First-principles data

Within DFT-PBEsol, CuIn (P-6m2) (on the lattice of AgIn) is found to have a density of states within about 0.2 eV of the Fermi level of 0.341 states/eV per atom and a mean Fermi velocity of 10.15 10⁵ m/s.